Sn diffusion along the (11-22)[1-100] symmetric tilt grain boundary in hcp Ru by RPBE (remark: the same calculation in r2SCAN missed its lab check) => ΔE_sub of Sn relative to the most stable Sn state there 0.00 eV, energy difference between the substitutional Sn–vacancy pair on Ru sites and the most stable state of Sn there 1.65 eV